First-principles data

Task: estimate the PBE+D3(BJ) result for Li2TiWF12 in R-3m (+3% biaxial strain in the (0001) plane, other dimensions held).
Answer: elastic strain energy 3.520 meV atom⁻¹ and mean biaxial stress (tension positive) 1.747 GPa

Q: What does PBEsol give for Ge6Si3Sn5 in R3m (-1% biaxial strain parallel to (0001))?
A: The volume is 25.8 Å3/atom.

Task: estimate the PBE result for alpha-Ge3N4.
Answer: calculated minimum direct energy gap 1.980 eV

Q: What does PBE give for F3NbRb in Pm-3m (at 8 GPa)?
A: The lattice parameter a is 4.236 Å, the D_calc is 5.144 g/cc, the average nearest-neighbor distance is 2.293 Å, the minimum first-shell distance around F is 2.118 Å, the distance from F to its farthest first-shell neighbor is 2.118 Å and the volume change is -8.757 %.